r2SCAN meta-GGA gives an As dangling bond (backed by one As, one Ga and one In) with added H near the interface of Al2O3 on As-terminated In0.5Ga0.5As(001) (1.3 Å from interface 2 on the In0.5Ga0.5As side, bottom As-terminated In0.5Ga0.5As(001) surface in contact with Al2O3) (remark: one site in one model; this method missed its lab check) an As–H separation at charge state 0 of 1.505 Å, a ν̃_harm(As-H), charge state 0 of 2233 cm^-1, an anharmonic As-H stretch wavenumber, charge state 0 of 2161 cm^-1, a harmonic ν̃(As–D) for defect charge 0 of 1590 cm^-1 and an anharmonic As-deuterium stretching vibrational frequency in the 0 charge state of 1553 cm^-1.